Computed values

At the scalar-relativistic r²SCAN level, an isolated neutral Cl–La atom pair (spin-polarized (unrestricted), lowest state found) shows a ⟨S²⟩(R = 0.25 Å) of 2.01, a ⟨S²⟩(R = 0.3 Å) of 1.00, a ⟨S²⟩(R = 0.35 Å) of 2.00, a ⟨S²⟩(R = 0.4 Å) of 2.00, a ⟨S²⟩(R = 0.45 Å) of 0.00 and a ⟨S²⟩(R = 0.5 Å) of 0.00.

At the scalar-relativistic r²SCAN level, an isolated neutral Co–Au atom pair (spin-polarized (unrestricted), lowest state found) shows a ⟨S²⟩(R = 0.35 Å) of 0.00, a ⟨S²⟩(R = 0.4 Å) of 0.00, a ⟨S²⟩(R = 0.45 Å) of 0.00, a ⟨S²⟩(R = 0.5 Å) of 0.07, a ⟨S²⟩(R = 0.6 Å) of 0.00 and a ⟨S²⟩(R = 0.7 Å) of 0.00.

At the scalar-relativistic r²SCAN level, an isolated pair of neutral Li and Se atoms (lowest electronic state found, spin-unrestricted) shows a ⟨S²⟩(R = 0.8 Å) of 0.76, a ⟨S²⟩(R = 0.9 Å) of 0.76, a ⟨S²⟩(R = 1 Å) of 0.76, a ⟨S²⟩(R = 1.1 Å) of 0.75, a ⟨S²⟩(R = 1.2 Å) of 0.75 and a ⟨S²⟩(R = 1.3 Å) of 0.75.

According to scalar-relativistic r²SCAN, an isolated neutral V–Re atom pair (spin-polarized (unrestricted), lowest state found) has a ⟨S²⟩(R = 0.7 Å) of 0.00, a ⟨S²⟩(R = 0.8 Å) of 0.00, a ⟨S²⟩(R = 0.9 Å) of 0.00, a ⟨S²⟩(R = 1 Å) of 0.00, a ⟨S²⟩(R = 1.1 Å) of 0.00 and a ⟨S²⟩(R = 1.2 Å) of 0.00.